Simulation summary

Task: estimate the r²SCAN result for As substituting for Po (6-fold site) in RaPo3 in P4/mbm (1 in 24).
Answer: substitution energy E_sub 1.07 eV

Task: estimate the HSE03 result for Be at the Si position in Co2AlSi2 in P-3m1 (25% Be doping).
Answer: electronic DOS in a window of about ±0.4 eV centered on the Fermi energy 0.460 states/eV per atom